First-principles data

Q: What does MACE-MPA-0 (machine-learned potential) give for CsTiI$_{3}$ [#194] (under biaxial strain of -1% in the (10$\bar{1}$0) plane)?
A: The energy relative to the unstrained cell is 0.693 meV/atom and the mean in-plane stress, positive in tension is -0.272 GPa.

Q: What does HSE06+D3 give for C14H8S2 [P21/c]?
A: The calculated band gap is 3.50 eV.

Q: What does OFR2 give for NbB$_{2}$ [#166]?
A: The density of states within about 0.2 eV of the Fermi level is 0.123 states/eV per atom.

Experimentally, SiP2 (phase not stated) has a band gap of 2.0 eV.
Task: estimate the rSCAN result for pyrite-type SiP$_{2}$ [#205].
Answer: calculated band gap 0.00 eV

Task: estimate the DFT-LDA result for Sb$_{6}$SeS$_{5}$ [#1] (at 1 GPa).
Answer: calculated band gap 0.00 eV

Q: What does r2SCAN meta-GGA give for Ag$_{12}$CuIn$_{3}$ [#123] (-1.2% axial strain in the [110] direction)?
A: The calculated band gap is 0.00 eV.

Q: What does MACE-MPA-0 (machine-learned potential) give for CuGeF$_{4}$ [#15] (at 9 GPa)?
A: The volume is 12.0 Å³ per atom.

Task: estimate the HSE06 hybrid DFT result for Fr$_{3}$Cs$_{2}$AgSbP [#160].
Answer: calculated smallest direct gap 1.551 eV